* 4H-SiC (P63mc), Be on Si's site next to F on C's site, 4H polytype, charge 0, spin 1/2, on the hexagonal site of Si and the quasi-cubic site of C, about C1 symmetry, nucleus: Be with 3 C at 1.79 to 1.80 Å, part of the defect, 3.58 Å from the atom with the most spin: HSE06 (remark: this charge is never the stable one) principal ⁹Be hyperfine value (smallest in size) 0.00 MHz, principal ⁹Be hyperfine value (middle in size) 0.19 MHz, principal ⁹Be hyperfine value (largest in size) -1.06 MHz